Within r2SCAN meta-GGA, Sc8SnBi3 (I4mm) is found to have a calculated Eg of 0.00 eV. When undoped GaS (P63/mmc) is measured, the band gap is 2.4 eV (approximate). Zn incorporated on the S sublattice in hexagonal gallium(II) sulfide (1 out of 16) was studied in HSE06 hybrid DFT, where its calculated largest energy gap near the Fermi level equals 0.327 eV and its calculated highest occupied to lowest unoccupied eigenvalue gap equals 0.000 eV. BaO12W4 (Im-3m) was studied in r²SCAN+SOC, where its density of states within about 0.4 eV of the Fermi energy equals 0.164 states/eV per atom. Ga2MoO8Sb (Cmmm) was studied in HSE06 hybrid DFT (remark: not the ground state), where its calculated Eg equals 2.19 eV.